formula  system  theory  remark  segregation energy from a substitutional site in bulk Ru (negative if bound) [eV]
hcp Ru (101̄2)[12̄10] symmetric tilt grain boundary containing In  X_Ru substitutional at the GB, distance to GB plane 1.9 Å, one X atom per 0.69 nm²  DFT (r2SCAN)  this method missed its lab check  -0.14